DFT results

The reaction MoO2Cl2 → MoO2Cl2* (between the inhibitors) at a full inhibitor layer of butanethiol (bound by BuSH → C4H9S* + ½ H2; 5.7 per nm²), less one molecule per cell, on bare Ru(0001) (1.57 nm² cell, gas at 10 Pa) was studied in transition-state theory on r2SCAN+rVV10 (remark: not checked against measurements; from a constrained structure, not a true saddle; the top may be a constrained point on the way into the layer; with estimated vibrations), where its log10 of the reverse rate constant in s⁻¹ (400 °C) equals -6.1 and its log10 of the reaction probability per collision (400 °C) equals -1.8.

Within transition-state theory on optB88-vdW//r2SCAN+rVV10, the reaction MoCl5 → MoCl4* + Cl* at a full inhibitor layer of 1,2-ethanedithiol (bound by ethanedithiol → C2H4* + 2 S* + H2; 2.0 per nm²) on bare W(110) (1.48 nm² cell, gas at 10 Pa) (remark: not checked against measurements; from a constrained structure, not a true saddle; the inhibitors move aside, over an unknown barrier; with estimated vibrations) is found to have a log10 of the reverse rate constant in s⁻¹ (400 °C) of 6.6 and a log10 of the reaction probability per collision (400 °C) of -0.5.

Within transition-state theory on optB88-vdW//r2SCAN+rVV10, the reaction RuO4 → RuO3* + O* at a full inhibitor layer of butylamine (bound by BuNH2 → C4H10N* + ½ H2; 5.6 per nm²) on bare (100) face of TiN (1.78 nm² cell, gas at 10 Pa) (remark: not checked against measurements; an unconfirmed saddle; other bonds change too; the inhibitors move aside, over an unknown barrier; with estimated vibrations) is found to have a log10 of the reverse rate constant in s⁻¹ (250 °C) of 11.6 and a log10 of the reaction probability per collision (250 °C) of 0.0.

The reaction C6H6N* + H2 → aniline + H* at a full inhibitor layer of aniline (bound by aniline + OH* → C6H6N* + H2O; 3.6 per nm²) on w-CoO(0001) with a bridging OH density of 5.7 × 10¹⁴ cm⁻² (Co native oxide model) (1.40 nm² cell, gas at 10 Pa) was studied in transition-state theory on optB88-vdW//r2SCAN+rVV10 (remark: r2SCAN+rVV10 missed its lab check on layers' densities and losses; the reference surface relaxed to a lower form; the surface rearranged as it relaxed; this method nearly closes the oxide's gap), where its log10 of the reverse rate constant in s⁻¹ (250 °C) equals 9.5, its Arrhenius activation energy of desorption of the gaseous product (250 °C) equals 0.82 eV, its log10 of the rate constant of desorption of the gaseous product in s⁻¹ (250 °C) equals 10.1 and its log10 of the reaction probability per collision (250 °C) equals -6.8.

The reaction Hf(NMe2)4 → C8H23HfN4* + H* (by C-H scission; Hf(NMe2)4 = tetrakis(dimethylamido)hafnium) at a full inhibitor layer of 3-hexyne (bound by hexyne → C6H9* + ½ H2; 3.4 per nm²) on clean cobalt (0001) surface (1.47 nm² cell, gas at 10 Pa) was studied in transition-state theory on r2SCAN+rVV10 (remark: not checked against measurements; a higher saddle may lie on the way; a product has no bond to the surface, and might desorb; with estimated vibrations), where its log10 of the reverse rate constant in s⁻¹ (250 °C) equals 1.9.

The reaction MoCl5 → MoCl4* + Cl* at a full inhibitor layer of 3-hexyne (bound by hexyne → C6H9* + ½ H2; 3.3 per nm²) on bare Mo(110) (1.54 nm² cell, gas at 10 Pa) was studied in transition-state theory on optB88-vdW//r2SCAN+rVV10 (remark: not checked against measurements; a product has no bond to the surface, and might desorb; each molecule is taken to wait as the bound ion; from a constrained structure, not a true saddle; the top may be a constrained point on the way into the layer; with estimated vibrations), where its log10 of the reverse rate constant in s⁻¹ (400 °C) equals 5.4.

Within transition-state theory on rev-vdW-DF2//r2SCAN+rVV10, the reaction O-H* + Mo(NtBu)2(NMe2)2 → O-Mo(NtBu)2(NMe2)* + HNMe2 (Mo(NtBu)2(NMe2)2 = bis(tert-butylimido)bis(dimethylamido)molybdenum) at a full inhibitor layer of acetylacetone (enol) (bound by Hacac + OH* → C5H7O2* + H2O; 3.6 per nm²), less one molecule per cell, on amorphous Al2O3 surface bearing 7.2 OH groups per nm² (1.11 nm² cell, gas at 10 Pa) (remark: not checked against measurements; a lower path may exist; one patch of a glass that a learned potential made; the slab has a lower form; with estimated vibrations) is found to have a log10 of the reverse rate constant in s⁻¹ (250 °C) of 9.2 and a log10 of the reaction probability per collision (250 °C) of -22.9.

Within transition-state theory on rev-vdW-DF2//r2SCAN+rVV10, the reaction O-H* + Al(iBu)3 → O-Al(iBu)2* + isobutane (Al(iBu)3 = triisobutylaluminium) on methyl-functionalized amorphous SiO2 (model of SiOCH) with 2.8 Si-CH3/nm² and 1.4 OH/nm² (1.45 nm² cell, gas at 10 Pa) (remark: this method missed its lab check on sticking probabilities; one patch of a glass that a learned potential made; the slab may have a lower form) is found to have a log10 of the reverse rate constant in s⁻¹ (250 °C) of -3.3 and a log10 of the reaction probability per collision (250 °C) of 0.0.

Within transition-state theory on r2SCAN+rVV10, the reaction N-H* + Ru(EtCp)2 → N-Ru(EtCp)* + EtCpH (Ru(EtCp)2 = bis(ethylcyclopentadienyl)ruthenium) at a full inhibitor layer of HCOOH (bound by HCOOH + NH2* → CHO2* + NH3; 4.3 per nm²), less one molecule per cell, on a-Si3N4 with 4.3 NH2/nm² and 4.3 NH/nm² (1.16 nm² cell, gas at 10 Pa) (remark: not checked against measurements; an unconfirmed saddle; its edge-sharing tetrahedra may be unusually reactive; one patch of a glass that a learned potential made; the slab has a lower form; with estimated vibrations) is found to have a log10 of the reverse rate constant in s⁻¹ (250 °C) of 3.9 and a log10 of the reaction probability per collision (250 °C) of -23.7.

The reaction O-H* + Hf(NMe2)4 → O-Hf(NMe2)3* + HNMe2 (Hf(NMe2)4 = tetrakis(dimethylamido)hafnium) at a full inhibitor layer of (diethylamino)trimethylsilane (bound by SiMe3(NEt2) + H* → SiC3H9* + C4H11N; 2.5 per nm²) on amorphous HfO2 surface bearing 6.7 OH groups per nm² (1.19 nm² cell, gas at 10 Pa) was studied in transition-state theory on rev-vdW-DF2//r2SCAN+rVV10 (remark: not checked against measurements; a surface atom is drawn up, over an unknown barrier; one patch of a glass that a learned potential made; the top may be a constrained point on the way into the layer; with estimated vibrations), where its log10 of the reverse rate constant in s⁻¹ (250 °C) equals 5.4.

Within transition-state theory on rev-vdW-DF2//r2SCAN+rVV10, the reaction Mo(cht)(CO)3 → C10H7MoO3* + H* (by C-H scission; Mo(cht)(CO)3 = tricarbonyl(cycloheptatriene)molybdenum) on clean platinum (111) surface (1.07 nm² cell, gas at 10 Pa) (remark: this method missed its lab check on sticking probabilities; a lower, reacted state exists; crowded by its periodic images; its electronic state is in doubt) is found to have a log10 of the reverse rate constant in s⁻¹ (250 °C) of 7.3 and a log10 of the reaction probability per collision (250 °C) of 0.0.

Within transition-state theory on rev-vdW-DF2//r2SCAN+rVV10, the reaction C5HF6O2* + H2 → Hhfac + H* at a full inhibitor layer of hexafluoroacetylacetone (enol) (bound by Hhfac → C5HO2F6* + ½ H2; 2.7 per nm²) on clean copper (111) surface (1.48 nm² cell, gas at 10 Pa) (remark: r2SCAN+rVV10 missed its lab check on layers' densities and losses; a lower path may exist) is found to have a log10 of the reverse rate constant in s⁻¹ (250 °C) of 4.4 and a log10 of the reaction probability per collision (250 °C) of -8.1.

The reaction Ru(EtCp)2 → C14H17Ru* + H* (by C-H scission; Ru(EtCp)2 = bis(ethylcyclopentadienyl)ruthenium) at a full inhibitor layer of (dimethylamino)trimethylsilane (bound by SiMe3(NMe2) + H* → SiC3H9* + C2H7N; 2.5 per nm²) on amorphous RuO2 film on Ru(0001) bearing 3.8 OH/nm² (model of the native oxide on Ru) (1.57 nm² cell, gas at 10 Pa) was studied in transition-state theory on rev-vdW-DF2//r2SCAN+rVV10 (remark: not checked against measurements; a product has no bond to the surface, and might desorb; from a constrained structure, not a true saddle; its electronic state is in doubt; one patch of a glass that a learned potential made; with estimated vibrations), where its log10 of the reverse rate constant in s⁻¹ (250 °C) equals 8.2.

The reaction MoOF5* + H2 → MoHOF4* + HF on amorphous TiO2 with 4.1 OH per nm², carrying the product of O-H* + MoF6 → O-MoF5* + HF (with that O pulled off the surface in the product's settled form) (1.46 nm² cell, gas at 10 Pa) was studied in transition-state theory on r2SCAN+rVV10 (remark: not checked against measurements; one patch of a glass that a learned potential made; the precursor's own reaction is doubtful; the reference surface relaxed to a lower form; the surface rearranged as it relaxed), where its log10 of the reverse rate constant in s⁻¹ (250 °C) equals 9.3, its Arrhenius activation energy of desorption of the gaseous product (250 °C) equals 0.46 eV, its log10 of the prefactor of desorption of the gaseous product in s⁻¹ (250 °C) equals 16.0, its log10 of the rate constant of desorption of the gaseous product in s⁻¹ (250 °C) equals 11.5 and its log10 of the reaction probability per collision (250 °C) equals -17.7.

Within transition-state theory on optB88-vdW//r2SCAN+rVV10, the reaction RuCpEt(CO)2 → C9H9O2Ru* + H* (by C-H scission; RuCpEt(CO)2 = dicarbonyl(cyclopentadienyl)(ethyl)ruthenium) on bare C54-TiSi2(001) (1.57 nm² cell, gas at 10 Pa) (remark: r2SCAN+rVV10 missed its lab check on sticking probabilities; the product is barely a minimum; the slab has a lower form; with estimated vibrations) is found to have a log10 of the reverse rate constant in s⁻¹ (250 °C) of 12.9.

Within transition-state theory on rev-vdW-DF2//r2SCAN+rVV10, the reaction MoCl5 → MoCl4* + Cl* at a full inhibitor layer of (dimethylamino)trimethylsilane (bound by SiMe3(NMe2) → SiC5H14N* + ½ H2; 0.9 per nm²) on clean NiSi(010) (Pnma setting, b the shortest axis) (1.13 nm² cell, gas at 10 Pa) (remark: not checked against measurements; an unconfirmed saddle; other bonds change too; the slab has a lower form; with estimated vibrations) is found to have a log10 of the reverse rate constant in s⁻¹ (400 °C) of 10.8.

The reaction O-H* + MoCp2H2 → O-MoH2(C5H5)* + CpH (MoCp2H2 = bis(cyclopentadienyl)dihydridomolybdenum) on hydroxylated monoclinic ZrO2(-111), with 4.5 bridging OH per nm² (1.33 nm² cell, gas at 10 Pa) was studied in transition-state theory on ωB97M-V//r2SCAN+rVV10 (remark: r2SCAN+rVV10 missed its lab check on sticking probabilities; its electronic state is in doubt), where its log10 of the reverse rate constant in s⁻¹ (250 °C) equals 5.2 and its log10 of the reaction probability per collision (250 °C) equals -13.8.